{"compound": "CoPO4·H2O", "space_group": "P-1", "method": "r2SCAN+U", "magnetization M [μB/atom]": 0.0}
{"compound": "Cd3K5Rb5O8", "space_group": "P1, triclinic", "method": "r2SCAN", "ΔEf [eV per atom]": -1.2}